bare TiN(100), MoCl5 adsorbed on a full inhibitor layer of iodoethane (bound by EtI → C2H5* + I*; 1.7 per nm²), 1.78 nm² cell by transition-state theory on optB88-vdW//r2SCAN+rVV10 (remark: not checked against measurements; its electronic state is in doubt; the inhibitors move aside, over an unknown barrier; with estimated vibrations) -> Arrhenius Ea for molecular desorption at 400 °C 4.89 eV, log10 of the rate coefficient for molecular desorption in s⁻¹ at 250 °C -27.9, log10 of the rate coefficient for molecular desorption in s⁻¹ at 400 °C -17.3, log10 of the rate coefficient for molecular desorption in s⁻¹ at 550 °C -10.7
bare W(110) surface, MoCl5 adsorbed on a full inhibitor layer of benzoic acid (bound by PhCOOH → C7H5O2* + ½ H2; 2.0 per nm²), less one molecule per cell,, 1.48 nm² cell by transition-state theory on r2SCAN+rVV10 (remark: not checked against measurements; with estimated vibrations) -> Arrhenius Ea for molecular desorption at 400 °C 6.79 eV, log10 of the prefactor of molecular desorption in s⁻¹ at 400 °C 18.7, log10 of the rate coefficient for molecular desorption in s⁻¹ at 250 °C -46.8, log10 of the rate coefficient for molecular desorption in s⁻¹ at 400 °C -32.2, log10 of the rate coefficient for molecular desorption in s⁻¹ at 550 °C -22.9
a-SiO₂ with an OH site density of 4.1 sites/nm², MoCl5 adsorbed on a full inhibitor layer of (dimethylamino)dimethyl(3,3,3-trifluoropropyl)silane (bound by SiMe2(C2H4CF3)(NMe2) + H* → SiC5H10F3* + C2H7N; 2.1 per nm²), less one molecule per cell,, 1.45 nm² cell by transition-state theory on r2SCAN+rVV10 (remark: not checked against measurements; one patch of a glass that a learned potential made; the slab has a lower form; with estimated vibrations) -> Arrhenius Ea for molecular desorption at 400 °C 0.89 eV, log10 of the prefactor of molecular desorption in s⁻¹ at 400 °C 17.8, log10 of the rate coefficient for molecular desorption in s⁻¹ at 250 °C 9.2, log10 of the rate coefficient for molecular desorption in s⁻¹ at 400 °C 11.2, log10 of the rate coefficient for molecular desorption in s⁻¹ at 550 °C 12.4
amorphous HfO2 with 6.7 OH per nm², ZrCl4 adsorbed on a full inhibitor layer of (dimethylamino)trimethylsilane (bound by SiMe3(NMe2) + H* → SiC3H9* + C2H7N; 2.5 per nm²), 1.19 nm² cell by transition-state theory on rev-vdW-DF2//r2SCAN+rVV10 (remark: not checked against measurements; one patch of a glass that a learned potential made; with estimated vibrations) -> Arrhenius Ea for molecular desorption at 250 °C 0.77 eV, log10 of the rate coefficient for molecular desorption in s⁻¹ at 150 °C 9.8, log10 of the rate coefficient for molecular desorption in s⁻¹ at 250 °C 11.6, log10 of the rate coefficient for molecular desorption in s⁻¹ at 350 °C 12.8
bare Ru(0001), HfCl4 adsorbed on a full inhibitor layer of 1,3-diisopropylimidazol-2-ylidene (bound by IiPr → C9H15N2* + ½ H2; 1.9 per nm²), less one molecule per cell,, 1.57 nm² cell by transition-state theory on rev-vdW-DF2//r2SCAN+rVV10 (remark: not checked against measurements; with estimated vibrations) -> Arrhenius Ea for molecular desorption at 250 °C 2.68 eV, log10 of the rate coefficient for molecular desorption in s⁻¹ at 150 °C -14.3, log10 of the rate coefficient for molecular desorption in s⁻¹ at 250 °C -8.2, log10 of the rate coefficient for molecular desorption in s⁻¹ at 350 °C -4.1
bare Cu(111) surface, dichlorodimethylsilane adsorbed, 0.88 nm² cell by transition-state theory on optB88-vdW//r2SCAN+rVV10 (remark: not checked against measurements) -> Arrhenius Ea for molecular desorption at 250 °C 0.42 eV, log10 of the rate coefficient for molecular desorption in s⁻¹ at 150 °C 10.9, log10 of the rate coefficient for molecular desorption in s⁻¹ at 250 °C 11.9, log10 of the rate coefficient for molecular desorption in s⁻¹ at 350 °C 12.5, log10 of the rate coefficient for molecular desorption in s⁻¹ at 450 °C 12.9